{"compound": "gaseous NbH2⁻", "system": "quintet, anion of: niobium dihydride", "method": "ωB97X-D3(BJ)", "center-to-ligand Nb-H separation [Å]": 1.886, "H–Nb–H angle [°]": 121}
{"compound": "isolated Cu adatom on Co(0001) whose top layer contains Ag at a fraction of 1/4", "method": "r2SCAN+rVV10", "remark": "not checked against measurements; the added element's arrangement is assumed", "adatom migration barrier for hopping in the most favourable direction [eV]": 0.438}
{"compound": "amorphous In-Ga-Zn oxide (In:Ga:Zn = 5:1:6)", "system": "Zn atom (bonded to 4 O at 1.91 to 2.18 Å), defect-free, quenched sample 1", "method": "HSE06 on r2SCAN geometries", "remark": "such values missed their lab check; a learned potential made the glass; the sign means little, as η is near 1", "⁶⁷Zn NQCC (C_Q) [MHz]": -23.6}
{"compound": "the gas-phase dissociative electron attachment e⁻ + CHF2CHF → C2HF3⁻ + H", "system": "parent molecule: 1,2,2-trifluoroethyl radical", "method": "ωB97M-V//ωB97X-D3(BJ)", "remark": "not checked against measurements", "thermodynamic threshold energy at 0 K [eV]": 2.42}
{"compound": "Mo(110) (clean surface)", "system": "reaction Mo(CO)6 → Mo(CO)5* + CO* at a full inhibitor layer of bis(dimethylamino)dimethylsilane (bound by SiMe2(NMe2)2 → SiC6H17N2* + ½ H2; 2.0 per nm²), surface cell area 1.54 nm²", "method": "rev-vdW-DF2//r2SCAN+rVV10", "remark": "not checked against measurements; the inhibitors move aside, over an unknown barrier", "E(adsorbed products) − E(separated reactants) [eV]": -2.59}
{"compound": "initially unpassivated aluminum (110) surface with nitrogen adsorbed to an areal density of 13.3 atoms/nm²", "system": "0.90 nm² supercell", "method": "r2SCAN+rVV10", "remark": "a rebuilt layer, which a real surface needn't reach", "mean Bader charge before the modification, lifted surface Al bonded to 3 N of the added atoms [e]": 0.07, "average Bader atomic charge after the modification, for lifted surface Al bonded to 3 of the added N [e]": 2.42, "mean Al–Al back-bond length before modification (intact bonds, lifted surface Al bonded to 3 added N) [Å]": 2.796, "final (post-modification) average length of the surviving Al–Al back bonds of a lifted surface Al that has gained 3 N from the added atoms [Å]": 3.020}
{"compound": "rock-salt YS", "space_group": "Fm-3m", "method": "HSE06", "remark": "not checked against measurements", "total Fermi surface area, summed over both spins [Å⁻²]": 30.4, "Fermi velocity averaged over the Fermi surface [×10⁵ m/s]": 10.7, "DOS at E_F [states/(eV atom)]": 0.416}
{"compound": "bare W(110) slab", "system": "surface W atom (bonded to H and 10 W, and to C of the adsorbate; level with the adsorbate-free surface's top heavy atom; one of 3 alike) beside reacted Ti(NMe2)4 (split into C8H23N4Ti (on W) and H (on W)), adsorbate coverage of 0.88 per nm²", "method": "RPBE ΔSCF on r2SCAN+rVV10 geometries", "remark": "its lab check passed, but had no case like this; other products may be lower", "E_B(W 4f7/2) (E_F = 0, calibrated to one experimental line) [eV]": 31.20, "binding energy offset of the tungsten 4f7/2 photoemission peak from the substrate's own peak [eV]": -0.19}
{"compound": "amorphous Si2N2O with 1.7 NH2, 3.4 OH and 3.4 NH per nm²", "system": "reaction N-H* + HfCl4 → N-HfCl3* + HCl, 1.18 nm² cell", "method": "ωB97M-V//r2SCAN+rVV10", "remark": "not checked against measurements; its edge-sharing tetrahedra may be unusually reactive; one patch of a glass that a learned potential made; the slab has a lower form", "E(adsorbed products) − E(separated reactants) [eV]": -0.65, "reaction energy including product desorption, relative to the separated reactants [eV]": -0.26, "energy required to desorb the gaseous product [eV]": 0.39}
{"compound": "amorphous Al2O3 with 7.2 OH per nm²", "system": "reaction [C2H3O2]* + MoO2Br2 → Br* + [C2H3O2]MoO2Br* at a full inhibitor layer of acetic acid (bound by AcOH + OH* → C2H3O2* + H2O; 5.4 per nm²), 1.11 nm² cell, gas at 10 Pa", "method": "transition-state theory on rev-vdW-DF2//r2SCAN+rVV10", "remark": "not checked against measurements; from a constrained structure, not a true saddle; one patch of a glass that a learned potential made; the reference layer relaxed to a lower form; the slab has a lower form; with estimated vibrations", "base-10 logarithm of the unimolecular rate constant from the adsorbed state in s⁻¹ at 400 °C": 2.6}
{"compound": "decomposition of chemisorbed or physisorbed TiHNCl to surface-bound TiNCl and H on N/Ti-terminated TiN(100)", "method": "harmonic transition-state theory on r2SCAN+rVV10//rev-vdW-DF2", "remark": "the same calculation in rev-vdW-DF2 missed its lab check on barriers", "log10(k_f/s⁻¹) at 200 °C": -4.8, "log10(k_f/s⁻¹) at 300 °C": -1.6, "log10(k_f/s⁻¹) at 400 °C": 0.6, "common logarithm of the rate constant of the back reaction in s⁻¹ per site, at 300 °C and unit coverages": 7.2}
{"compound": "removal of one neutral iodine atom from IrI3⁺ in vacuum to leave IrI2⁺", "method": "ωB97M-V//ωB97X-D3(BJ)", "remark": "not checked against measurements; includes a large, rough spin-orbit shift; a ground state's spin is unsure", "ΔE of dissociation at 0 K [eV]": 1.96}